Compound & System & Method & Computed smallest direct gap [eV] \\
\hline
Sb4Ga2Se6Te3 & sheet & DFT (PBE) & 0.577 \\